Computed values

compound  symmetry  system  theory  remark  result  observed
ordered In₀.₂₅Ga₀.₅Al₀.₂₅Sb  P1  P1 configuration, 67% heteroatomic pairs  MACE-MPA-0 (machine-learned potential)  -  polycrystalline shear modulus in the Voigt-Reuss-Hill approximation 23.01 GPa; Hill Young's modulus EH 59.40 GPa; highest phonon frequency at q = 0 for the cell used in the calculation 291.6 cm⁻¹; energy per atom referenced to the Cm atomic arrangement 0.181 meV atom⁻¹; VRH Poisson's ratio 0.291; empirical-model Hv 3.474 GPa  -
FeCoO₂  P4/mmm  -  PET-OMat-S (machine-learned potential)  not the ground state  mean atomic volume 10.3 Å³ per atom  -
δ2-molybdenum mononitride  -  -  GGA-PBE  -  DOS within ~0.2 eV of EF 0.459 states/eV per atom; average Fermi velocity 7.038 10⁵ m/s  -
WSeTe  -  2D sheet, uniaxial strain of +0.75% parallel to the shortest primitive vector  DFT-LDA  doubtful  E_vac − E_CBM 4.06 eV  -
lithium bromide  Fm-3m  keeping the LiCl lattice  GGA-PBEsol  -  static k value 7.5  unstrained LiBr (NaCl type, Fm-3m): static permittivity = 13.2 (infrared reflectivity oscillator fit)
PdPTe  Cm  -  MACE-MPA-0 (machine-learned potential)  doubtful: it relaxed to a cell whose proportions differ from the given one's by over 8%  ΔHf -0.14 eV atom⁻¹  -
InSn  Cmme  -  WC  -  DOS within ~0.2 eV of EF 0.470 states/eV per atom; average Fermi velocity 10.10 10⁵ m/s  -
lisitsynite (KBSi₂O₆)  -  [001] axis strained uniaxially by -1.5%  GGA-PBEsol  -  me* 0.52 mₑ  -
cubic perovskite lithium barium hydride  -  -  GGA-PBEsol  -  calculated energy gap 2.18 eV  -
Rb₂PdAgF₆  Fm-3m  -  rev-vdW-DF2  doubtful: it includes the strain energy of another functional's geometry  ΔHf -2.01 eV atom⁻¹  -
ordered ZrS₀.₂₅Se₁.₅Te₀.₂₅  P3m1  +1% (0001) biaxial strain  GFN1-xTB (tight binding)  doubtful: it relaxed to a cell whose proportions differ from the given one's by over 8%  DOS within ~0.4 eV of EF 0.533 states/eV per atom; elastic strain energy 1.442 meV atom⁻¹; average of the two in-plane principal stresses (tension taken as positive) 0.863 GPa  -
Nb₂Co₃Ag  R-3m  -1.5% strain along the [1-100] axis, no transverse cell relaxation  GGA-PBE  -  DOS within ~0.2 eV of EF 1.581 states/eV per atom; spin polarization near the Fermi level -19.56 %; largest atomic spin magnetic moment 1.313 Bohr magnetons; elastic strain energy 3.446 meV atom⁻¹; uniaxial stress (+ tensile, − compressive) -4.607 GPa  -